We ran MACE-MPA-0 (machine-learned potential) on a neutral N vacancy (next to 6 Ti) in HfZrTi$_{4}$N$_{6}$ (space group #2) (supercell size: 24 atoms, reference: pure elements) and found that its formation energy E$_{f}$ is 2.69 eV. When HfZr$_{7}$C$_{2}$N$_{6}$ (space group #6) is calculated with revTPSS, the density of states N(E) averaged over approximately E$_{F}$ ± 0.4 eV is 0.285 states/eV per atom. We ran HSE06@PBE on HfZrSi$_{2}$O$_{8}$ (space group #119) and found that its calculated bandgap energy is 6.98 eV. We ran PW91 on a (110)-oriented film of ScAg (around 12 angstroms thick, outermost scandium swapped out for magnesium) and found that its density of states N(E) averaged over approximately E$_{F}$ ± 0.2 eV is 0.769 states/eV per atom. When an In-for-Sn substitution in romarchite (stannous oxide) (substitution level 1/16) is calculated with rVV10, the substitution energy is 0.53 eV. We ran GFN1-xTB (tight binding) on an As-for-Ge substitution in GeSi$_{4}$ (space group #12) (substitution level 1/6) and found that its calculated widest band gap in the vicinity of the Fermi level is 0.443 eV and its calculated energy gap between occupied and unoccupied states is 0.000 eV. As measured, Si0.8Ge0.2 (alloy, amorphous) has an optical gap of 1.62 eV (film, hydrogenated (a-Si1-xGex:H), glow discharge). When a (10-10)-oriented TiFeS$_{2}$ surface (space group #164) (thickness t = 8.7 Å) is calculated with PBE, the surface energy is 0.62 J/m2. When a (110) slab of SiSe$_{2}$ (silicon diselenide) (space group #122) (thickness t = 10.0 Å) is calculated with r²SCAN, the electron affinity (EA) is 4.21 eV. When a Ta-for-Mo substitution in NbMoS$_{4}$ (space group #187) (substitution level 1/4) is calculated with PBE+D3(BJ), the a-axis length is 3.249 Å, the c-axis lattice parameter is 11.92 Å, the average bond length at the dopant site (6 nearest neighbors) is 2.448 Å and the change in average atomic volume is 1.358 %. When a (001) slab of ZrTiO$_{4}$ (zirconium titanate) (space group #13) (thickness t = 7.7 Å) is calculated with PBE, the VBM depth below vacuum is 6.22 eV. When InAl$_{2}$P$_{3}$ (space group #156) is calculated with HSEsol, the calculated bandgap energy is 1.92 eV. We ran PBEsol on a (110)-oriented film of MgZnO$_{2}$ (thickness ≈ 8 Å, indexed as {100} in the underlying cubic cell, Ge substituted for the outermost Zn) and found that its ⟨d$_{NN}$⟩ is 2.092 Å, its thickness d from the bottommost to the topmost atom is 7.300 Å and its distance from a substituted site to the nearest host atom in the film is 2.179 Å.